{"compound": "rhombohedral zirconium monoboride", "space_group": "R-3m", "method": "r²SCAN", "remark": "metallic, and in good metals electrons carry most of the heat", "electronic part of the thermal conductivity at room temperature derived from the electrical resistivity via the W–F law [W/m-K]": 42, "bulk modulus divided by modulus of rigidity": 1.70, "longitudinal wave velocity [km s⁻¹]": 6.78, "sound velocity v_T (shear mode) [km s⁻¹]": 3.89, "Debye-averaged speed of sound [km s⁻¹]": 4.32, "θ_Debye [K]": 535, "minimum lattice thermal conductivity [W/m-K]": 1.4}